reaction acac* → CH3C(CH)O* + CH3CO* on Al/Cu-terminated η2-CuAl(001) (axes b < c < a), acac: acetylacetonate by optB88-vdW//rev-vdW-DF2 (remark: not checked against measurements) -> reaction energy at infinite separation of the adsorbed species -0.09 eV
Ge(111), with one H on each top Ge atom, etch step (*Ge)SiH3 + H2O(g) → *GeH + SiH3(OH)(g) (H2O breaking the last Si-Ge back bond), 1.25 nm² cell by transition-state theory on HSE06-D3(BJ)//r2SCAN+rVV10 with a CCSD(T) cluster correction (remark: r2SCAN+rVV10 missed its lab check on barriers) -> log10 of the elementary-step rate per free surface site in s⁻¹ from the gas at p = 1 Torr and T = 25 °C -21.1, log10 of the elementary-step rate per free surface site in s⁻¹ from the gas at p = 1 Torr and T = 250 °C -11.5, log10 of the elementary-step rate per free surface site in s⁻¹ from the gas at p = 1 Torr and T = 600 °C -6.3
Al-P co-doped m-Hf0.5Zr0.5O2 (P21/c), 3.12 cat% Al and 3.12 cat% P, relaxed lattice parameters and positions (zero stress), one Hf15Zr15AlPO64 SQS, no configurational averaging by DFT-LDA (remark: not checked against measurements) -> minimum pseudocubic lattice parameter 5.090 angstrom, intermediate pseudocubic lattice constant 5.091 angstrom, longest pseudocubic axis 5.277 angstrom
initially bare ZrN(100), after adsorbing 4.8 I per nm², reaction 1/2 I2(g) → I(surface), 0.84 nm² cell by RPBE//r2SCAN+rVV10 (remark: not checked against measurements) -> ΔE_r averaged over coverage from 0 to this value -1.74 eV, interval-averaged reaction energy (coverage from 2.4/nm² to the current coverage) -1.52 eV
non-crystalline In–Ga–Zn oxide with [In]:[Ga]:[Zn] = 1:3:6, O atom (bonded to 1 In and 3 Zn; 3.61 Å from the defect) at an O vacancy holding one H (charge -1; as H on metal; the missing O was bonded to 1 Ga and 3 Zn; nearest metals Ga at 1.8 Å, Zn at 2.0 Å, Zn at 2.0 Å, Zn at 2.6 Å and In at 3.3 Å) by r2SCAN meta-GGA (remark: such values missed their lab check; a learned potential made the glass; it may ionize in a larger cell; metals trap two of the electrons, and in HSE06 such forms are almost never as stable as charge +1) -> ¹⁷O quadrupole coupling constant (C_Q) -2.65 MHz, EFG asymmetry parameter η 0.12
monoclinic ZrO2 [P21/c], C on O's site, on the O site with 3 Zr neighbours at a mean 2.09 Å, net spin 1 μB at charge +3 and 2 μB at charge +2 by HISS (remark: it has rearranged away from the named sites; one charge is never the lowest (negative U); the spin is unsure; from an extrapolated curve; such values missed their lab check) -> reorganization energy in charge state +2, from the optimized geometry of charge state +3 4.04 eV
extra Ni atom in organosilicate glass (SiCOH) with CH2 as a quarter of its bridges, Fermi level in the centre of the gap by DD-PBE0 on r2SCAN geometries (remark: not checked against measurements; the glass is a bond-switching model) -> preferred charge state 1 e
pristine (010) facet of β-phase Ga2O3, surface Ga atom (bonded to 3 O, and to Zn of the adsorbate; 0.1 Å below the adsorbate-free surface's top heavy atom) beside reacted ZnEt2 (split into C2H5Zn (on Ga and O) and C2H5 (on Ga)), surface coverage 0.73 nm⁻² by PBEsol ΔSCF on r2SCAN+rVV10 geometries (remark: its lab check passed, but had no case like this; the surface is metastable, as it has a lower form; other products may be lower) -> XPS chemical shift of Ga 2p3/2 from the substrate component 0.19 eV
the aqueous cleavage of the Ge-Ge bond of GeH2(GeH3)-GeH3 (a cluster model of germanium) by F⁻, 1 further explicit water, etchant at 1 mol/L, direct path with no adduct by r2SCAN-D4/SMD//B3LYP-D4 (remark: this method missed its lab check; the change with temperature is unreliable; with so few waters the barrier may be far off; ωB97M-V's barriers for Ge and SiGe are far above those from measured etch rates) -> decadic logarithm of the Eyring–Polanyi rate per bond in s⁻¹ at 80 °C with etchant at 1 mol dm⁻³ -4.4
rutile MgF2, Ag interstitial defect, optimal growth conditions for doping, Ag at 0 eV on a chemical-potential scale where the pure element is 0 by r2SCAN with HSE06 band edges (remark: a lower state may be missing; not checked against measurements) -> defect formation energy at the valence band maximum (q = 0) 6.67 eV
bare GaN(10-10), surface Ga atom (bonded to 3 N, and to I of the adsorbate; level with the adsorbate-free surface's top heavy atom) beside reacted SiH2I2 (split into H2ISi (on Ga and N) and I (on Ga)), coverage 1.01 per nm² by r2SCAN+rVV10 (remark: other products may be lower) -> minimum Ga–N bond length 1.92 angstrom, longest Ga–N bond 2.02 angstrom, substrate–adsorbate bond distance d(Ga–I) 2.58 angstrom
amorphous phase of ZrSiO4, one triplet O2 molecule, lowest-energy site in one cell, centered 2.66 Å from the nearest atom of the pristine glass, shortest O–O contact 2.78 Å by rev-vdW-DF2 on r2SCAN+rVV10 geometries (remark: not checked against measurements; a learned potential made the glass; bonds of the glass change; the search can miss sites where the gas takes an electron or reacts) -> E_sol (vs. free gas, < 0 if bound) -0.12 eV
O vacancy near the SiO2/Si0.75Ge0.25(001) interface, Si0.75Ge0.25 coherently strained to Si, 2.0 Å into the amorphous SiO2 from interface 1, total charge 0, reaction: Si-Si + NH3 → Si-NH2 + H-Si by RPBE (remark: one path at one site in one model; an end point may not be fully relaxed; may include a change elsewhere in the stack; not checked against measurements) -> energy of the initial state with respect to the neutral site plus free NH3 0.85 eV
amorphous Ga-Zn-O with Ga:Zn = 1:1, Ga atom (bonded to 4 O; 3.60 Å from the defect) at an O vacancy holding one H (charge +1; as H on metal; the missing O was bonded to 2 Ga and 1 Zn; nearest metals Ga at 1.8 Å, Zn at 2.0 Å, Ga at 3.1 Å, Ga at 3.5 Å and Zn at 3.6 Å) by r2SCAN meta-GGA (remark: not checked against measurements; a learned potential made the glass; without the cell's charged background, about 0.2 eV higher per unit of positive charge; with the core hole its sign may differ) -> ΔE_B(Ga 1s, initial state) with respect to the pristine-film Ga average 0.47 eV, initial-state Ga 1s core-level binding energy shift relative to the same atom in the defect-free structure -0.05 eV
Ir_Si defect 4.5 Å beneath the Mo/Si-terminated tetragonal MoSi2(110) surface by RPBE on rescaled rev-vdW-DF2 geometries (remark: the same calculation in rev-vdW-DF2 missed its lab check on pure metals) -> E_sub (Ir replacing Si, solid Ir and Si as references) 2.73 eV
HCOOH* → CHOH* + O* on Ru(10-15) at a DMBD precoverage of 1.2 nm⁻², 1.69 nm² cell, dmbd: 2,3-dimethylbutadiene by r2SCAN+rVV10//rev-vdW-DF2 (remark: the same calculation in rev-vdW-DF2 missed its lab check on clean surfaces' barriers) -> reverse barrier referenced to the products adsorbed separately 1.63 eV
AlN [P63mc, hexagonal], Al-site Na at an a+c mixed threading dislocation (TMD), b = 1/3⟨11-23⟩, line direction [0001], slip plane (1-100), lowest-energy core found, one defect every 10.0 Å along the line by r2SCAN meta-GGA (remark: this method missed its lab check in Si; may not be converged with the cell's size) -> defect–dislocation interaction energy at defect charge q = -2, with attraction counted as positive 2.85 eV, defect–dislocation interaction energy at defect charge q = 0, with attraction counted as positive 4.46 eV, defect–dislocation interaction energy at defect charge q = -1, with attraction counted as positive 3.37 eV
the reaction SiH3Cl* → SiH2Cl* + H* on Si/Ti-terminated Ti5Si3(0001) by optB88-vdW//rev-vdW-DF2 (remark: the same calculation in rev-vdW-DF2 missed its lab check; the program warned about an electronic state; the saddle has no imaginary mode on a rigid slab; the barrier may be too low, as DFT didn't follow the whole path; it probably has a faster way to split) -> E_a from the adsorbed reactant 0.35 eV
individual Co atom on the (110) surface of Ir by transition-state theory on RPBE with PBEsol's prefactor (remark: the same calculation in r2SCAN+rVV10 missed its lab check on barriers) -> hopping rate per path in the second easiest direction at 25 °C 1.3e-07 s⁻¹, hopping rate per path in the second easiest direction at 100 °C 0.00095 s⁻¹, hopping rate per path in the second easiest direction at 250 °C 24 s⁻¹, hopping rate per path in the second easiest direction at 400 °C 6600 s⁻¹
monoclinic HfO2 [P21/c], Pd on Hf's site, charge -1, spin 1/2, about C1 symmetry, nucleus: O with 2 Hf at 1.99 to 2.06 Å and 1 Pd at 2.22 Å, 2.22 Å from the atom with the most spin by PBEsol on HSE06 geometries -> a_iso(¹⁷O) -86.1 MHz, electron–nuclear dipolar coupling constant T for ¹⁷O (A∥ = A_iso + 2T) -21.5 MHz, eQV_zz/h at the ¹⁷O nucleus -3.23 MHz, Voronoi atomic spin population ρ 0.144 electrons
β-Si3N4 [P63/m, hexagonal], Au interstitial defect, q = +1 by HSE06 hybrid DFT -> Au self-force constant along the softest principal axis 2.2 eV/Å², intermediate principal value of the onsite force-constant tensor Φ_ii of the gold atom 10.0 eV/Å², maximum principal value of the onsite force-constant tensor Φ_ii of the gold atom 10.0 eV/Å²
single Ir adatom at an A step (with a square microfacet) of Pd(111) by transition-state theory on r2SCAN+rVV10 with PBEsol's prefactor (remark: this method missed its lab check on barriers; the adatom is metastable, as it's lower once it enters or rearranges the surface; functionals disagree on its spin; the slab's magnetism may be an artefact) -> terrace diffusion hop rate per path at 25 °C 8.6e+10 s⁻¹
low quartz (SiO2), substitutional Tc on the Si site, charge +1, spin 1, about C2 symmetry, nucleus: O with 1 Si at 1.67 Å and 1 Tc at 1.80 Å, 1.8 Å from the atom with the most spin, mean of 2 alike by HSE06 hybrid DFT -> principal component of A(¹⁷O) with the smallest absolute value 7.43 MHz, ¹⁷O A-tensor eigenvalue of intermediate magnitude -10.3 MHz, ¹⁷O principal hyperfine coupling constant (largest in magnitude) -18.4 MHz, core contribution to the ¹⁷O Fermi contact term 9.91 MHz
gaseous SnPhCl3, name: trichloro(phenyl)tin by binary-encounter-Bethe (BEB) theory on G0W0 levels//ωB97X-D3(BJ) (remark: not checked against measurements) -> total cross section for ionization by electron impact at 70 eV 27.0 Å², total cross section for ionization by electron impact at 100 eV 25.8 Å², total cross section for ionization by electron impact at 200 eV 20.0 Å², total cross section for ionization by electron impact at 500 eV 11.5 Å², total cross section for ionization by electron impact at 1000 eV 6.88 Å²